Calculated properties

crystal & case & theory & remark & forward activation barrier starting from the adsorbed reactant [eV] & relative energy of the transition state, with the separated reactants as zero [eV] & reverse barrier from the adsorbed products [eV] & effective barrier including desorption, defined as the largest rise from any state to a later state [eV] \\
\hline
F-covered monoclinic ZrO$_{2}$($\bar{1}$11), 18.0 F atoms/nm² & ligand transfer F* + HI → I* + HF, which hands I to a top Zr atom (originally bonded to 5 F and 3 O), 1.33 nm² cell & rev-vdW-DF2//r²SCAN+rVV10 & r2SCAN+rVV10 missed its lab check on barriers; a lower path may exist; the starting site has a lower form; the surface is metastable, as it has a lower form & 0.99 & 0.71 & 0.36 & 0.99 \\